1. short-circuited W(110)/Pca2_1-Hf0.5Zr0.5O2(001)/W(110) heterostructure, 8 cation layers thick, ordered cation sublattice, bcc W matched to the film's in-plane cell, single-domain model with abrupt interfaces, polarization taken relative to cubic fluorite, polarization pointing upward, one added H between cation layers 5 and 6 from the bottom, 1 H per 79 Å², neutral supercell, layer indices from the interface at the tail of P: r²SCAN+rVV10 (remark: not checked against measurements) out-of-plane polar cation-anion offset in cation plane 2 0.27 Å, out-of-plane polar cation-anion offset in cation plane 3 0.28 Å, out-of-plane polar cation-anion offset in cation plane 4 0.28 Å, out-of-plane polar cation-anion offset in cation plane 5 0.30 Å, out-of-plane polar cation-anion offset in cation plane 6 0.37 Å, out-of-plane polar cation-anion offset in cation plane 7 0.36 Å